Computed values

At the rev-vdW-DF2 level, SiH₃N(CH₃)₂ adsorbed on silicon-terminated PtSi(011) (lattice axes b < a < c) with a precoverage of 15.8 Si per nm² (1.58 nm² cell) (remark: the surface itself rearranges; the search may have missed a lower arrangement of the layer) shows a shortest adsorbate-to-substrate N–Si bond distance of 2.01 Å, a C–N bond length in the adsorbate of 1.50 Å, a N–Si bond length in the adsorbate of 1.84 Å and a r_max(Si–H), adsorbate-internal bonds of 1.49 Å.